First-principles data

β-Ga₂O₃ (C2/m, monoclinic), carbon-chlorine pair (C_O–Cl_O), charge 0, spin 1/2, on the O site with 3 Ga at a mean 1.91 Å and the O site with 4 Ga at a mean 2.01 Å, about Cs symmetry, nucleus: Ga with 4 O at 1.95 to 2.14 Å, 1 C at 1.97 Å and 1 Cl at 2.48 Å, 1.97 Å from the atom with the most spin, mean of 2 alike | PBEsol on HSE06 geometries (remark: this charge is never the stable one; the isotropic part lacks core polarization) | Fermi contact term for ⁶⁹Ga -89.1 MHz | ⁶⁹Ga anisotropic hyperfine parameter b (A∥ = a + 2b) 4.31 MHz
wurtzite GaN (P63mc), Al on Ga's site next to Ca on Ga's site, charge 0, spin 1/2, about C1 symmetry, nucleus: Ga with 4 N at 1.93 to 1.96 Å, 1.96 Å from the atom with the most spin | HSE06 (remark: the isotropic part lacks core polarization) | Fermi contact term for ⁶⁹Ga -96.5 MHz | ⁶⁹Ga anisotropic hyperfine parameter b (A∥ = a + 2b) 1.35 MHz